Calculations on Al1 Au2 Ge1 La1 [P4/nmm] with HSE06 with spin-orbit coupling yield a k-space distance between the Weyl points nearest E_F (HSE06) of 0.00 Å⁻¹ and a log10 of the conduction electron concentration in cm⁻³ at room temperature (HSE06) of 21.77.